First-principles data

crystal, space group, case, functional, remark, result
intermetallic TiV2Au, #216, on the lattice of TiV2Ir, vdW-DF-C09, -, mean density of states in a window of roughly ±0.2 eV centred on E_F 1.160 states/eV per atom; average v_F 2.379 10⁵ m/s
Sc3Rh2Pt, P4/mmm, -, SOGGA11, doubtful, mean density of states in a window of roughly ±0.2 eV centred on E_F 0.444 states/eV per atom
TiHfSe2Te2, #10, -2% uniaxial strain along [010], LDA (VWN), -, mean density of states in a window of roughly ±0.2 eV centred on E_F 0.325 states/eV per atom
intermetallic MoPt3Al2, #123, on the lattice of MoRu3Al2, HSE06 hybrid DFT, -, mean density of states in a window of roughly ±0.2 eV centred on E_F 0.358 states/eV per atom; spin polarisation near the Fermi level -1.73 %; largest atomic spin magnetic moment 0.513 μ_B